{"formula": "scandium trialuminide", "sg": "#221", "case": "molybdenum on a scandium site at an antiphase domain boundary lying on (111), R = 1/2[1-10]", "xc": "r²SCAN (VASP)", "net atomic charge of Mo from Bader analysis, site nearest the fault plane [e]": -1.8, "minimum Mo–Al separation for the site nearest the fault plane [Å]": 2.662, "Mo off-site displacement (site nearest the fault plane) [Å]": 0.14, "net atomic charge of Mo from Bader analysis, far from the fault [e]": -1.3, "shortest Mo–Al bond length far from the fault [Å]": 2.828, "distance of the Mo atom from its ideal site in the bulk-like region far from the fault [Å]": 0.02}